Simulation summary

r2SCAN+rVV10 gives amorphous Hf0.58Si0.24La0.18O1.91 (remark: a learned potential made the glass; this method failed its lab check; its conductivities tend to be low) a κAF(300 K) of 0.695 W/(m K) and a thermal diffusivity κ/(ρc) at 300 K of 0.303 mm²/s.
r2SCAN+rVV10 predicts that amorphous Pb0.5Bi0.2Ba0.1Te0.2O1.3 (remark: a learned potential made the glass; this method failed its lab check; its conductivities tend to be low) has a κAF(300 K) of 0.303 W/(m K) and a thermal diffusivity κ/(ρc) at 300 K of 0.173 mm²/s.
r2SCAN+rVV10 predicts that amorphous Si0.73Al0.15Na0.12O1.75 (remark: a learned potential made the glass; the cells have voids; this method failed its lab check; its conductivities tend to be low) has a κAF(300 K) of 0.890 W/(m K) and a thermal diffusivity κ/(ρc) at 300 K of 0.519 mm²/s.
r2SCAN+rVV10 predicts that amorphous silicon oxynitride (SiO0.364N1.091) (remark: a learned potential made the glass; this method failed its lab check; its conductivities tend to be low) has a κAF(300 K) of 1.30 W/(m K) and a thermal diffusivity κ/(ρc) at 300 K of 0.648 mm²/s.
r2SCAN+rVV10 predicts that amorphous As0.38Ge0.32Te0.3 (remark: a learned potential made the glass; this method failed its lab check; its conductivities tend to be low) has a κAF(300 K) of 0.165 W/(m K) and a thermal diffusivity κ/(ρc) at 300 K of 0.119 mm²/s.
r2SCAN+rVV10 predicts that amorphous Te-Se-Ge (11 at.% Se and 6 at.% Ge, balance Te) (remark: a learned potential made the glass; this method failed its lab check; its conductivities tend to be low) has a κAF(300 K) of 0.140 W/(m K) and a thermal diffusivity κ/(ρc) at 300 K of 0.123 mm²/s.
r2SCAN+rVV10 predicts that amorphous Nb0.66Ti0.21Ta0.13O2.4 (remark: a learned potential made the glass; this method failed its lab check; its conductivities tend to be low) has a κAF(300 K) of 0.778 W/(m K) and a thermal diffusivity κ/(ρc) at 300 K of 0.360 mm²/s.
r2SCAN+rVV10 gives amorphous Sn68Zn14Hf12Ge6 oxide (remark: a learned potential made the glass; this method failed its lab check; its conductivities tend to be low) a κAF(300 K) of 0.802 W/(m K) and a thermal diffusivity κ/(ρc) at 300 K of 0.323 mm²/s.